| formula | space group | method | result |
|---|---|---|---|
| Au<sub>2</sub>In<sub>2</sub>Sn | Cmcm | r2SCAN | mean Bader basin volume (Au) 26.5 Å³; mean Bader basin volume (In) 21.7 Å³; mean Bader basin volume (Sn) 25.4 Å³ |
| Zr<sub>8</sub>Ni<sub>3</sub>Ag | P4/mmm | r2SCAN | mean Bader basin volume (Zr) 18.3 Å³; mean Bader basin volume (Ni) 19.4 Å³; mean Bader basin volume (Ag) 23.9 Å³ |
| NbVW<sub>2</sub> | Immm | r2SCAN | mean Bader basin volume (Nb) 14.9 Å³; mean Bader basin volume (V) 11.2 Å³; mean Bader basin volume (W) 18.3 Å³ |
| CaCoGe<sub>3</sub> | Cmmm | r2SCAN | mean Bader basin volume (Ca) 13.4 Å³; mean Bader basin volume (Co) 15.0 Å³; mean Bader basin volume (Ge) 21.3 Å³ |
| V<sub>3</sub>Sn | Cmcm | r2SCAN | mean Bader basin volume (V) 12.8 Å³; mean Bader basin volume (Sn) 23.4 Å³ |
| Ba3Sr2LaTe6 | C2/m | r2SCAN+rVV10 | mean Bader basin volume (Ba) 29.4 Å³; mean Bader basin volume (Sr) 20.8 Å³; mean Bader basin volume (La) 25.2 Å³; mean Bader basin volume (Te) 52.3 Å³ |
| CrZr<sub>6</sub>I<sub>12</sub> | R-3 | r2SCAN+rVV10 | mean Bader basin volume (Cr) 21.5 Å³; mean Bader basin volume (Zr) 16.4 Å³; mean Bader basin volume (I) 43.8 Å³ |
| Ag<sub>4</sub>SeS | P4mm | r2SCAN | mean Bader basin volume (Ag) 22.3 Å³; mean Bader basin volume (Se) 27.2 Å³; mean Bader basin volume (S) 24.6 Å³ |
| Ba<sub>2</sub>Mg(OH)<sub>6</sub> | P2<sub>1</sub>/c | r2SCAN | mean Bader basin volume (Ba) 23.0 Å³; mean Bader basin volume (Mg) 4.7 Å³; mean Bader basin volume (O) 15.4 Å³; mean Bader basin volume (H) 2.2 Å³ |
| La<sub>4</sub>Ni<sub>3</sub>Si | Pmm2 | r2SCAN | mean Bader basin volume (La) 24.9 Å³; mean Bader basin volume (Ni) 20.5 Å³; mean Bader basin volume (Si) 25.5 Å³ |
| Ba<sub>2</sub>Mg<sub>6</sub>Ag<sub>3</sub> | P-62m | r2SCAN | mean Bader basin volume (Ba) 30.7 Å³; mean Bader basin volume (Mg) 17.4 Å³; mean Bader basin volume (Ag) 47.0 Å³ |
| BaAg<sub>2</sub>(CO<sub>3</sub>)<sub>2</sub> | P-3 | r2SCAN+rVV10 | mean Bader basin volume (Ag) 21.1 Å³; mean Bader basin volume (Ba) 24.1 Å³; mean Bader basin volume (C) 2.9 Å³; mean Bader basin volume (O) 15.1 Å³ |
| Cs<sub>2</sub>Pb<sub>2</sub>PaS<sub>6</sub> | C2/m | r2SCAN+rVV10 | mean Bader basin volume (Cs) 37.8 Å³; mean Bader basin volume (Pb) 23.6 Å³; mean Bader basin volume (Pa) 18.8 Å³; mean Bader basin volume (S) 32.6 Å³ |
| Na<sub>2</sub>MnHf<sub>2</sub>Te<sub>6</sub> | C2/m | r2SCAN+rVV10 | mean Bader basin volume (Na) 10.0 Å³; mean Bader basin volume (Mn) 14.0 Å³; mean Bader basin volume (Hf) 14.9 Å³; mean Bader basin volume (Te) 44.1 Å³ |
| HfTiPd<sub>2</sub> | P4/mmm | r2SCAN | mean Bader basin volume (Hf) 14.2 Å³; mean Bader basin volume (Ti) 11.4 Å³; mean Bader basin volume (Pd) 20.6 Å³ |
| Ti<sub>2</sub>V | P2<sub>1</sub>/m | r2SCAN | mean Bader basin volume (Ti) 14.5 Å³; mean Bader basin volume (V) 20.1 Å³ |
| NiV2Te4 | C2/m | r2SCAN | mean Bader basin volume (Ni) 13.1 Å³; mean Bader basin volume (V) 12.0 Å³; mean Bader basin volume (Te) 31.4 Å³ |
| La<sub>11</sub>Ni<sub>4</sub>In<sub>9</sub> | Cmmm | r2SCAN | mean Bader basin volume (La) 24.9 Å³; mean Bader basin volume (Ni) 21.4 Å³; mean Bader basin volume (In) 32.6 Å³ |
| SrPuO<sub>4</sub> | C2/m | r2SCAN+U | mean Bader basin volume (Sr) 15.7 Å³; mean Bader basin volume (Pu) 13.6 Å³; mean Bader basin volume (O) 13.1 Å³ |
| ScIr<sub>2</sub>Si | Cmcm | r2SCAN | mean Bader basin volume (Sc) 9.8 Å³; mean Bader basin volume (Ir) 20.8 Å³; mean Bader basin volume (Si) 9.7 Å³ |
| Ce<sub>3</sub>PuO<sub>4</sub>Cl<sub>4</sub> | P4mm | r2SCAN+U | mean Bader basin volume (Ce) 18.3 Å³; mean Bader basin volume (Pu) 18.8 Å³; mean Bader basin volume (O) 12.4 Å³; mean Bader basin volume (Cl) 26.1 Å³ |
| BaSrGaGeN | P21/m | r2SCAN+rVV10 | mean Bader basin volume (Ba) 27.2 Å³; mean Bader basin volume (Sr) 20.6 Å³; mean Bader basin volume (Ga) 19.3 Å³; mean Bader basin volume (Ge) 37.5 Å³; mean Bader basin volume (N) 19.1 Å³ |
| Pr2Co12P7 | P-6 | r2SCAN | mean Bader basin volume (Pr) 16.7 Å³; mean Bader basin volume (Co) 10.5 Å³; mean Bader basin volume (P) 14.2 Å³ |
| Mg<sub>3</sub>ZrRh<sub>4</sub> | R-3m | r2SCAN | mean Bader basin volume (Mg) 5.2 Å³; mean Bader basin volume (Zr) 12.6 Å³; mean Bader basin volume (Rh) 23.9 Å³ |
| Mg<sub>2</sub>Al | Cmcm | r2SCAN | mean Bader basin volume (Mg) 8.3 Å³; mean Bader basin volume (Al) 43.5 Å³ |
| SrMg5Ir2 | Immm | r2SCAN | mean Bader basin volume (Sr) 21.3 Å³; mean Bader basin volume (Mg) 9.5 Å³; mean Bader basin volume (Ir) 54.1 Å³ |
| Fe<sub>2</sub>CoRh | P4/mmm | r2SCAN | mean Bader basin volume (Fe) 10.7 Å³; mean Bader basin volume (Co) 12.1 Å³; mean Bader basin volume (Rh) 16.2 Å³ |
| Cs<sub>2</sub>PbCl<sub>2</sub>F<sub>2</sub> | I4/mmm | r2SCAN+rVV10 | mean Bader basin volume (Cs) 36.4 Å³; mean Bader basin volume (Pb) 21.6 Å³; mean Bader basin volume (Cl) 36.2 Å³; mean Bader basin volume (F) 16.7 Å³ |
| Sr2CuAl | Amm2 | r2SCAN | mean Bader basin volume (Sr) 24.6 Å³; mean Bader basin volume (Cu) 39.2 Å³; mean Bader basin volume (Al) 35.6 Å³ |
| L21 Zr<sub>2</sub>TiAl | - | r2SCAN | mean Bader basin volume (Zr) 19.5 Å³; mean Bader basin volume (Ti) 17.2 Å³; mean Bader basin volume (Al) 24.3 Å³ |
| Ca2PdAu | Fm-3m | r2SCAN | mean Bader basin volume (Ca) 13.7 Å³; mean Bader basin volume (Pd) 30.3 Å³; mean Bader basin volume (Au) 32.6 Å³ |
| Ca<sub>2</sub>La<sub>3</sub>NpN<sub>6</sub> | P-1 | r2SCAN | mean Bader basin volume (Ca) 12.8 Å³; mean Bader basin volume (La) 19.7 Å³; mean Bader basin volume (Np) 16.8 Å³; mean Bader basin volume (N) 16.7 Å³ |